Calculated properties

Formula; Symmetry; System; Functional; Remark; Result
Ba₇Nb₄MoO₂₀ (01-11) surface; P3m1, No. 156; -; the study of adsorption in HSE06+D4 (starting from r2SCAN's structures); -; CO adsorption energy (HSE06+D4) -0.70 eV
beta-MgMoO₄ (001) surface; -; slab: large; the study of adsorption in HSE06+D4 (starting from r2SCAN's structures); -; CO adsorption energy (HSE06+D4) -0.63 eV
Sc₂Ti₂O₇ (111) surface; C2/m, No. 12; -; the study of adsorption in HSE06+D4 (starting from r2SCAN's structures); -; CO adsorption energy (HSE06+D4) -0.56 eV
CaPt₂Al₂ (001) surface; P4/nmm, No. 129; -; the study of adsorption in HSE06+D4 (starting from r2SCAN's structures); -; CO adsorption energy (HSE06+D4) -1.19 eV
HfOsSi (100) surface; Ima2, No. 46; -; the study of adsorption in HSE06+D4 (starting from r2SCAN's structures); -; CO adsorption energy (HSE06+D4) -3.594 eV
TiWB; Cmcm; (111) surface; the study of adsorption in HSE06+D4 (starting from r2SCAN's structures); -; CO adsorption energy (HSE06+D4) -3.039 eV
Hg₂SnSiP₄ (110) surface; I-4, No. 82; -; the study of adsorption in HSE06+D4 (starting from r2SCAN's structures); -; CO adsorption energy (HSE06+D4) -0.89 eV
ZrS₃ (001) surface; P2₁/m, No. 11; -; the study of adsorption in HSE06+D4 (starting from r2SCAN+rVV10's structures); -; CO adsorption energy (HSE06+D4) -0.12 eV
Cd₂Sn₂SbP₃ (100) surface; C2, No. 5; -; the study of adsorption in HSE06+D4 (starting from r2SCAN+rVV10's structures); -; CO adsorption energy (HSE06+D4) -0.34 eV
InGa₂Te₃ (20-1) surface; C2/m, No. 12; -; the study of adsorption in HSE06+D4 (starting from r2SCAN's structures); -; CO adsorption energy (HSE06+D4) -0.01 eV
Cs4PbCl6; R-3c; (11-20) surface; the study of adsorption in HSE06+D4 (starting from r2SCAN+rVV10's structures); -; CO adsorption energy (HSE06+D4) -0.19 eV
AgAlP₂Se₆ (001) surface; C2, No. 5; -; the study of adsorption in HSE06+D4 (starting from r2SCAN+rVV10's structures); -; CO adsorption energy (HSE06+D4) -0.12 eV
AgMg₂InS₄ (010) surface; Pmn2₁, No. 31; slab: large; the study of adsorption in HSE06+D4 (starting from r2SCAN's structures); -; CO adsorption energy (HSE06+D4) -0.42 eV
ordered Mg₀.₇₅Cd₀.₂₅Te (110) surface; P-43m, No. 215; slab: large; the study of adsorption in HSE06+D4 (starting from r2SCAN+rVV10's structures); -; CO adsorption energy (HSE06+D4) -0.59 eV
ordered MgTe₀.₇₅Se₀.₂₅ (114) surface; P-4m2, No. 115; -; the study of adsorption in HSE06+D4 (starting from r2SCAN+rVV10's structures); -; CO adsorption energy (HSE06+D4) -0.55 eV
HfZr; P-6m2; (0001) surface; the study of adsorption in HSE06+D4 (starting from r2SCAN's structures); on one of two sides that nearly tie; CO adsorption energy (HSE06+D4) -3.724 eV
Tl₂HgSnTe₄ (110) surface; I-42m, No. 121; -; the study of adsorption in HSE06+D4 (starting from r2SCAN+rVV10's structures); -; CO adsorption energy (HSE06+D4) -0.24 eV
ordered Zr₀.₅Ti₂.₅N (0001) surface; P3m1, No. 156; -; the study of adsorption in HSE06+D4 (starting from r2SCAN's structures); -; CO adsorption energy (HSE06+D4) -4.665 eV
La₃CdAlS₇ (10-10) surface; P6₃, No. 173; -; the study of adsorption in HSE06+D4 (starting from r2SCAN's structures); -; CO adsorption energy (HSE06+D4) -0.48 eV
LaRhPdGe₂ (103) surface; I-4m2, No. 119; -; the study of adsorption in HSE06+D4 (starting from r2SCAN's structures); -; CO adsorption energy (HSE06+D4) -1.344 eV
ordered Mg₀.₁₂₅Cd₀.₈₇₅Te (110) surface; F-43m, No. 216; -; the study of adsorption in HSE06+D4 (starting from r2SCAN+rVV10's structures); -; CO adsorption energy (HSE06+D4) -0.52 eV
Rh3CuZn4; I4/mmm; (100) surface; the study of adsorption in HSE06+D4 (starting from r2SCAN's structures); -; CO adsorption energy (HSE06+D4) -2.26 eV
Y₂Ni₁₂Si₇ (10-10) surface; P-6, No. 174; -; the study of adsorption in HSE06+D4 (starting from r2SCAN's structures); on one of two sides that nearly tie; "CO adsorption energy (HSE06+D4) -1.90 eV; difference in adsorption energies (H minus CO) at the HSE06-D4 level 0.92 eV"
cubic ZrB (100) surface; -; -; the study of adsorption in HSE06+D4 (starting from r2SCAN's structures); -; CO adsorption energy (HSE06+D4) -2.935 eV
TlVCl₃ (10-10) surface; P6₃/mmc, No. 194; -; the study of adsorption in HSE06+D4 (starting from r2SCAN+rVV10's structures); -; CO adsorption energy (HSE06+D4) -0.21 eV
Ag₂HgSiTe₂S₂ (100) surface; C2, No. 5; -; the study of adsorption in HSE06+D4 (starting from r2SCAN+rVV10's structures); -; CO adsorption energy (HSE06+D4) -0.26 eV
MgRu₂Si (110) surface; Fm-3m, No. 225; -; the study of adsorption in HSE06+D4 (starting from r2SCAN's structures); -; CO adsorption energy (HSE06+D4) -2.825 eV